Relaxed structures from a DFT study of these cases:
- an S vacancy with added 2 H near the interface of amorphous HfO2 on monolayer WS2
- an S vacancy near the interface of amorphous HfO2 on monolayer WS2

They can include metastable forms and reference structures, such as a clean host or a free molecule. Learned potentials proposed many of the starting structures, and made any amorphous part.

A periodic cell (H10Hf46O96S31W16, charge -2), relaxed in HSE06+D3(BJ):
199
Lattice="12.6808 0 0 0 10.9819 0 0 0 19.6542" pbc="T T T"
S 4.436 1.449 1.529
S 1.265 1.482 1.51
S 7.656 1.474 1.481
S 10.819 1.48 1.545
S 2.87 4.197 1.529
S 6.087 4.221 1.487
S 9.257 4.201 1.527
S 12.416 4.196 1.535
S 1.311 6.934 1.512
S 10.826 6.938 1.499
S 4.457 6.961 1.542
S 7.643 6.955 1.502
S 2.898 9.667 1.486
S 6.052 9.695 1.516
S 9.231 9.718 1.518
S 12.416 9.71 1.495
W 6.068 0.553 3.018
W 4.515 3.309 3.018
W 7.64 3.299 3.037
W 1.317 8.768 3.047
W 7.626 8.782 3.048
W 10.834 8.777 3.031
W 2.821 0.518 3.066
W 12.397 0.542 3.075
W 9.213 0.565 3.056
W 1.31 3.277 3.098
W 10.828 3.307 3.095
W 2.887 6.015 3.075
W 6.067 6.032 3.055
W 9.231 6.044 3.055
W 12.409 6.034 3.067
W 4.476 8.797 3.07
H 5.136 1.874 4.012
H 3.739 1.089 4.353
S 1.286 1.44 4.63
S 7.602 1.463 4.609
S 10.785 1.453 4.632
S 2.957 4.151 4.623
S 6.058 4.2 4.608
S 9.209 4.216 4.611
S 12.415 4.224 4.637
S 1.317 6.946 4.617
S 4.482 6.95 4.603
S 7.64 6.961 4.604
S 10.809 6.96 4.59
S 2.882 9.687 4.618
S 9.228 9.678 4.554
S 12.414 9.668 4.582
S 6.041 9.757 4.616
H 8.976 10.121 6.658
H 11.4 7.435 6.788
H 8.947 3.388 7.137
O 2.489 2.045 7.28
O 11.884 10.667 7.31
O 12.02 2.575 7.408
H 6.281 5.429 7.409
O 12.162 7.512 7.374
O 9.136 10.74 7.378
Hf 10.69 1.19 7.513
O 6.704 6.279 7.591
O 1.57 4.754 7.655
O 3.622 6.598 7.687
O 5.313 3.865 7.842
O 8.899 2.822 7.922
O 4.284 9.78 7.862
O 1.887 9.764 7.999
Hf 3.077 0.508 8.336
O 5.155 1.078 8.284
Hf 3.574 4.707 8.293
Hf 1.024 2.848 8.365
O 10.986 5 8.37
Hf 12.633 9.279 8.419
O 7.541 8.959 8.521
Hf 0.081 5.817 8.58
Hf 6.575 2.581 8.675
Hf 3.23 8.209 8.655
Hf 5.961 10.201 8.861
O 1.274 7.502 9.101
O 7.477 0.656 9.274
O 1.045 1.107 9.33
Hf 7.182 7.028 9.284
O 10.413 0.728 9.434
O 10.693 8.831 9.441
Hf 9.087 10.043 9.413
O 9.085 6.414 9.463
O 2.948 3.205 9.627
O 7.469 4.372 9.602
Hf 9.594 4.39 9.622
O 5.28 8.062 9.598
O 0.542 4.247 9.917
O 3.699 5.525 10.198
O 3.159 0.169 10.348
O 0.43 9.695 10.382
O 12.178 6.534 10.473
O 5.945 2.518 10.55
O 11.084 3.183 10.614
O 3.046 8.277 10.779
O 5.777 10.543 10.799
O 8.439 8.52 10.884
Hf 10.202 7.336 10.961
O 8.535 2.62 11.051
O 6.477 6.198 11.113
Hf 1.167 0.511 11.214
Hf 0.864 7.931 11.201
Hf 10.289 1.546 11.329
Hf 4.605 6.959 11.312
O 8.861 10.904 11.334
O 10.245 5.329 11.399
Hf 7.089 1.043 11.451
Hf 2.948 3.984 11.484
Hf 6.841 4.134 11.588
Hf 12.183 4.661 11.651
Hf 4.032 10.175 11.881
O 1.502 5.401 11.995
O 1.795 2.284 12.128
O 12.031 0.754 12.207
O 11.629 8.242 12.153
O 4.886 4.211 12.32
O 5.21 8.581 12.513
O 2.071 10.223 12.512
Hf 8.262 9.277 12.791
O 9.278 7.38 13.021
O 4.557 0.606 13.076
O 6.862 2.407 13.075
O 8.192 4.657 13.067
O 1.521 7.867 13.053
O 3.76 6.518 13.152
O 7.132 10.852 13.208
O 9.806 1.682 13.316
O 12.311 3.579 13.389
O 9.955 9.814 13.544
O 2.785 4.016 13.713
O 12.195 6.148 13.688
Hf 1.789 6.06 14.012
Hf 11.054 7.934 14.087
Hf 11.182 0.353 14.153
Hf 1.325 2.589 14.166
O 6.03 5.94 14.205
Hf 8.539 3 14.32
Hf 8.062 6.271 14.427
Hf 5.022 7.722 14.356
O 7.185 8.294 14.413
Hf 1.613 9.434 14.409
Hf 5.911 0.879 14.484
Hf 4.644 4.462 14.473
O 12.258 9.579 14.548
O 1.706 0.527 14.686
O 3.566 9.084 14.864
O 4.791 2.489 15.154
Hf 11.573 4.775 15.202
O 10.009 6.168 15.164
O 0.949 4.552 15.348
O 12.441 1.751 15.356
O 1.348 7.525 15.397
O 10.197 3.265 15.469
O 7.819 4.524 15.536
O 3.45 5.839 15.487
O 7.532 1.775 15.579
O 5.712 10.289 15.708
O 10.195 0.522 15.823
O 9.963 8.689 15.899
O 2.259 2.58 16.124
O 5.245 7.786 16.37
O 11.994 6.513 16.47
O 7.859 6.92 16.499
O 5.295 4.507 16.595
Hf 7.075 8.871 16.634
Hf 1.29 0.71 16.732
O 1.655 9.66 16.658
Hf 3.91 9.499 16.877
Hf 11.228 2.071 17.055
Hf 4.234 2.451 17.119
O 11.835 4.061 17.172
Hf 10.188 7.106 17.151
O 8.088 10.501 17.162
O 3.347 0.521 17.304
Hf 1.23 3.971 17.32
Hf 0.841 7.713 17.278
O 12.08 0.113 17.411
Hf 7.217 5.054 17.365
Hf 10.268 10.174 17.379
Hf 3.813 5.979 17.472
Hf 7.739 1.525 17.563
O 3.06 7.899 17.8
O 5.798 1.599 17.93
O 1.644 5.909 17.859
O 11.623 8.454 17.947
O 0.548 2.196 18.012
O 3.252 3.993 18.041
O 7.868 3.415 18.124
O 9.756 1.236 18.196
O 5.658 9.345 18.165
O 9.165 5.658 18.251
O 8.982 8.511 18.279
O 5.67 6.038 18.523
H 9.512 4.936 18.782
H 5.851 10.028 18.814
H 8.869 8.407 19.227
H 5.79 6.619 19.28

A periodic cell (H10Hf46O96S31W16, charge +3, net moment 1 μB), relaxed in HSE06+D3(BJ):
199
Lattice="12.6808 0 0 0 10.9819 0 0 0 19.6542" pbc="T T T"
S 4.242 1.436 1.378
S 1.067 1.407 1.473
S 7.4 1.417 1.49
S 2.669 4.176 1.467
S 5.804 4.174 1.465
S 8.998 4.173 1.528
S 12.156 4.175 1.501
S 1.072 6.928 1.491
S 4.234 6.934 1.494
S 7.409 6.936 1.51
S 10.575 6.92 1.51
S 2.65 9.699 1.45
S 5.835 9.704 1.492
S 8.986 9.697 1.545
S 12.161 9.68 1.492
S 10.573 1.436 1.556
W 2.721 0.556 2.966
W 5.751 0.562 2.992
W 4.235 3.193 2.969
W 1.091 3.254 3.017
W 7.374 3.255 3.032
W 2.664 6.005 3.033
W 5.811 6.006 3.035
W 12.174 6.01 3.046
W 1.081 8.767 3.026
W 4.234 8.788 3.017
W 10.591 8.754 3.049
W 8.97 0.53 3.085
W 12.174 0.505 3.063
W 10.585 3.273 3.082
W 8.981 6.013 3.06
W 7.383 8.766 3.059
S 1.148 1.429 4.534
S 2.7 4.118 4.549
S 2.692 9.742 4.549
S 7.305 1.448 4.589
S 10.58 1.433 4.628
S 5.768 4.123 4.553
S 8.962 4.178 4.605
S 12.203 4.184 4.594
S 1.096 6.929 4.577
S 4.237 6.946 4.57
S 7.38 6.926 4.594
S 10.58 6.918 4.591
S 8.983 9.649 4.582
S 12.187 9.649 4.578
S 5.767 9.742 4.576
H 2.186 1.868 6.328
H 9.034 10.133 6.711
H 5.113 1.294 7.149
H 11.238 7.368 7.053
O 2.569 2.019 7.203
H 9.099 3.455 7.198
O 11.972 10.649 7.282
O 12.187 2.534 7.389
H 6.385 5.445 7.426
O 12.134 7.482 7.382
O 9.221 10.789 7.386
Hf 10.807 1.184 7.57
O 6.823 6.294 7.568
O 1.673 4.719 7.682
O 3.712 6.575 7.665
O 5.446 3.841 7.835
O 4.322 9.816 7.918
O 9.019 2.852 7.952
O 1.927 9.741 7.969
O 5.233 1.131 8.091
Hf 3.702 4.7 8.337
Hf 2.991 0.39 8.443
O 11.099 4.969 8.371
Hf 12.636 9.245 8.446
Hf 1.047 2.928 8.544
O 7.629 8.957 8.517
Hf 0.165 5.841 8.596
Hf 6.826 2.717 8.748
Hf 3.306 8.169 8.66
Hf 6.049 10.123 8.888
O 1.343 7.52 9.054
O 7.481 0.671 9.241
O 1.141 1.08 9.316
Hf 7.295 6.991 9.306
O 10.763 8.861 9.434
Hf 9.156 10.064 9.439
O 10.526 0.726 9.46
O 9.218 6.447 9.457
O 3.003 3.148 9.574
O 7.569 4.469 9.604
O 5.374 8.063 9.576
Hf 9.718 4.428 9.675
O 0.606 4.275 9.962
O 3.812 5.476 10.206
O 3.241 0.141 10.365
O 0.514 9.697 10.367
O 6.016 2.567 10.525
O 12.266 6.56 10.471
O 11.179 3.204 10.657
O 3.122 8.236 10.76
O 5.82 10.56 10.783
O 8.521 8.542 10.885
O 8.591 2.641 10.965
Hf 10.288 7.365 10.998
O 6.561 6.215 11.133
Hf 0.949 7.942 11.217
Hf 1.206 0.495 11.265
Hf 4.683 6.958 11.338
O 8.91 10.943 11.324
Hf 10.353 1.571 11.357
O 10.333 5.362 11.432
Hf 7.131 1.061 11.455
Hf 3.044 3.946 11.522
Hf 6.917 4.165 11.64
Hf 12.264 4.696 11.75
Hf 4.12 10.183 11.946
O 1.61 5.375 12.003
O 1.876 2.272 12.117
O 12.095 0.749 12.213
O 11.722 8.269 12.161
O 4.973 4.22 12.343
O 5.294 8.584 12.51
O 2.138 10.215 12.508
Hf 8.336 9.295 12.804
O 4.654 0.674 13.038
O 9.364 7.403 13.03
O 6.961 2.435 13.059
O 8.285 4.676 13.08
O 1.599 7.86 13.059
O 3.849 6.526 13.164
O 7.191 10.866 13.192
O 9.877 1.709 13.319
O 12.394 3.552 13.416
O 12.266 6.12 13.649
O 10.028 9.835 13.555
O 2.886 3.997 13.713
Hf 1.889 6.057 14.024
Hf 11.139 7.949 14.1
Hf 11.251 0.367 14.18
Hf 1.422 2.579 14.195
O 6.117 5.944 14.227
Hf 8.633 3.03 14.341
Hf 8.15 6.295 14.449
Hf 5.113 7.73 14.37
O 7.265 8.314 14.42
Hf 1.685 9.429 14.426
Hf 5.997 0.904 14.487
Hf 4.736 4.464 14.508
O 12.334 9.598 14.561
O 1.801 0.529 14.695
O 3.656 9.106 14.837
O 4.886 2.497 15.19
Hf 11.661 4.779 15.218
O 10.095 6.181 15.169
O 12.537 1.748 15.39
O 1.039 4.549 15.351
O 1.446 7.522 15.398
O 10.284 3.272 15.499
O 3.531 5.829 15.502
O 7.612 1.789 15.566
O 7.908 4.545 15.562
O 5.796 10.307 15.687
O 10.272 0.544 15.853
O 10.064 8.707 15.916
O 2.36 2.579 16.146
O 12.086 6.529 16.446
O 5.324 7.808 16.39
O 7.94 6.958 16.524
O 5.377 4.517 16.643
Hf 7.149 8.916 16.608
Hf 1.374 0.71 16.75
O 1.739 9.658 16.657
Hf 3.976 9.499 16.866
Hf 11.322 2.083 17.079
Hf 4.325 2.433 17.15
O 11.93 4.074 17.196
Hf 10.282 7.111 17.152
O 8.176 10.513 17.203
O 3.426 0.519 17.342
Hf 1.325 3.973 17.327
Hf 0.929 7.71 17.28
Hf 7.287 5.084 17.375
Hf 10.36 10.176 17.389
O 12.162 0.123 17.457
Hf 7.843 1.555 17.538
Hf 3.892 5.977 17.484
O 3.153 7.908 17.834
O 1.733 5.907 17.895
O 5.9 1.542 17.962
O 11.737 8.435 17.981
O 0.649 2.206 18.05
O 3.349 3.982 18.09
O 9.833 1.279 18.234
O 7.888 3.438 18.184
O 5.734 9.469 18.16
O 9.264 5.656 18.267
O 9.124 8.521 18.323
H 5.908 10.368 18.469
H 9.644 4.845 18.612
O 5.747 6.119 18.567
H 5.913 6.97 18.979
H 9.044 8.355 19.261

A periodic cell (H10Hf46O96S31W16, charge +1, net moment 1 μB), relaxed in HSE06+D3(BJ):
199
Lattice="12.6808 0 0 0 10.9819 0 0 0 19.6542" pbc="T T T"
S 4.336 1.454 1.394
S 1.17 1.416 1.515
S 7.49 1.422 1.505
S 2.712 4.205 1.457
S 5.924 4.18 1.463
S 9.092 4.167 1.546
S 12.236 4.182 1.52
S 4.313 6.938 1.49
S 7.507 6.935 1.507
S 10.666 6.925 1.519
S 1.15 6.951 1.496
S 2.742 9.716 1.471
S 5.93 9.681 1.485
S 12.257 9.699 1.513
S 10.673 1.444 1.577
S 9.086 9.701 1.551
W 4.289 3.254 2.943
W 5.821 0.501 2.994
W 2.856 0.556 3.007
W 1.175 3.277 3.04
W 7.462 3.256 3.049
W 2.741 6.016 3.033
W 5.901 6.008 3.029
W 1.177 8.781 3.044
W 4.332 8.779 3.021
W 9.058 0.531 3.094
W 12.27 0.513 3.094
W 10.674 3.279 3.109
W 9.071 6.013 3.071
W 12.265 6.021 3.061
W 7.476 8.759 3.061
W 10.686 8.757 3.061
S 1.259 1.44 4.559
S 7.37 1.427 4.595
S 2.786 4.147 4.571
S 5.836 4.137 4.554
S 9.042 4.181 4.625
S 12.29 4.201 4.618
S 1.189 6.942 4.596
S 4.327 6.941 4.571
S 7.465 6.924 4.6
S 10.666 6.925 4.606
S 9.069 9.646 4.59
S 12.283 9.649 4.603
S 2.802 9.735 4.582
S 5.857 9.713 4.603
S 10.657 1.433 4.658
H 2.209 1.918 6.329
H 9.004 10.15 6.67
H 11.356 7.385 6.857
H 5.126 1.239 7.102
O 2.543 2.038 7.234
H 9.038 3.449 7.163
O 11.965 10.671 7.319
O 12.138 2.556 7.443
H 6.344 5.459 7.371
O 12.158 7.489 7.381
O 9.202 10.763 7.387
Hf 10.772 1.189 7.519
O 6.773 6.296 7.586
O 1.64 4.717 7.698
O 3.688 6.57 7.681
O 8.973 2.877 7.943
O 5.413 3.837 7.85
O 4.294 9.81 7.933
O 1.904 9.733 7.988
O 5.22 1.117 8.055
Hf 3.669 4.695 8.323
Hf 2.97 0.386 8.428
O 11.075 4.976 8.383
Hf 12.615 9.246 8.444
O 7.602 8.949 8.523
Hf 1.019 2.925 8.552
Hf 0.139 5.844 8.589
Hf 6.799 2.718 8.728
Hf 3.283 8.164 8.668
Hf 6.03 10.125 8.872
O 1.328 7.507 9.083
O 7.454 0.671 9.232
O 1.125 1.077 9.322
Hf 7.26 6.988 9.305
O 10.468 0.747 9.432
O 10.743 8.864 9.442
Hf 9.136 10.065 9.42
O 9.186 6.444 9.458
O 2.984 3.157 9.593
O 7.537 4.468 9.608
O 5.347 8.057 9.584
Hf 9.687 4.426 9.664
O 0.59 4.276 9.979
O 3.775 5.489 10.203
O 3.223 0.147 10.357
O 0.494 9.693 10.375
O 5.993 2.56 10.514
O 12.232 6.559 10.468
O 11.15 3.21 10.655
O 3.103 8.246 10.773
O 5.799 10.556 10.772
O 8.496 8.541 10.886
O 8.564 2.638 10.957
Hf 10.259 7.365 10.993
O 6.536 6.214 11.139
Hf 0.922 7.933 11.219
Hf 1.19 0.494 11.263
Hf 10.326 1.568 11.333
Hf 4.658 6.952 11.341
O 8.883 10.94 11.313
Hf 7.107 1.059 11.444
O 10.301 5.362 11.431
Hf 3.005 3.963 11.514
Hf 6.886 4.158 11.631
Hf 12.231 4.702 11.744
Hf 4.098 10.175 11.93
O 1.575 5.401 12.006
O 1.849 2.276 12.118
O 12.069 0.751 12.193
O 11.695 8.264 12.159
O 4.939 4.225 12.331
O 5.276 8.586 12.507
O 2.122 10.221 12.51
Hf 8.307 9.293 12.8
O 4.635 0.66 13.033
O 6.932 2.433 13.049
O 9.338 7.401 13.027
O 8.255 4.672 13.069
O 1.573 7.869 13.064
O 3.82 6.533 13.168
O 7.17 10.868 13.187
O 9.85 1.71 13.301
O 12.369 3.561 13.41
O 10.002 9.836 13.539
O 2.852 4.009 13.71
O 12.238 6.128 13.658
Hf 1.858 6.066 14.031
Hf 11.107 7.952 14.101
Hf 11.223 0.373 14.166
Hf 1.392 2.587 14.191
O 6.088 5.949 14.213
Hf 8.602 3.025 14.335
Hf 8.122 6.291 14.442
Hf 5.093 7.74 14.372
O 7.242 8.309 14.416
Hf 1.656 9.434 14.428
Hf 5.971 0.896 14.488
Hf 4.705 4.474 14.508
O 12.305 9.605 14.543
O 1.771 0.533 14.686
O 3.621 9.096 14.839
O 4.851 2.494 15.17
Hf 11.63 4.782 15.224
O 10.069 6.18 15.166
O 12.504 1.752 15.372
O 1.009 4.555 15.353
O 1.393 7.528 15.402
O 10.255 3.272 15.483
O 7.876 4.541 15.543
O 3.499 5.839 15.502
O 7.585 1.786 15.562
O 5.766 10.288 15.668
O 10.244 0.542 15.831
O 10.039 8.7 15.898
O 2.324 2.583 16.135
O 5.296 7.801 16.389
O 12.051 6.519 16.469
O 7.917 6.945 16.507
O 5.351 4.519 16.61
Hf 7.121 8.898 16.634
Hf 1.345 0.714 16.743
O 1.705 9.662 16.652
Hf 3.949 9.5 16.868
Hf 11.292 2.078 17.073
Hf 4.295 2.438 17.137
O 11.899 4.067 17.187
Hf 10.246 7.116 17.158
O 8.146 10.515 17.154
O 3.399 0.522 17.314
Hf 1.295 3.974 17.331
Hf 0.894 7.713 17.292
O 12.134 0.12 17.424
Hf 7.271 5.073 17.373
Hf 10.326 10.181 17.381
Hf 7.812 1.544 17.546
Hf 3.867 5.983 17.491
O 3.114 7.909 17.812
O 5.867 1.55 17.927
O 1.704 5.911 17.879
O 0.614 2.2 18.029
O 11.687 8.451 17.963
O 7.894 3.427 18.143
O 3.319 3.989 18.059
O 5.697 9.471 18.145
O 9.81 1.25 18.209
O 9.225 5.659 18.253
O 9.053 8.53 18.287
O 5.73 6.064 18.536
H 5.864 10.341 18.528
H 9.587 4.907 18.726
H 5.889 6.695 19.242
H 8.95 8.432 19.236
